Computed values

When hexagonal Co1 Si2 (#191) is calculated with LDA (remark: doubtful: it includes the strain energy of another functional's geometry), the energy relative to the I4/mcm phase is 741.9 meV per atom.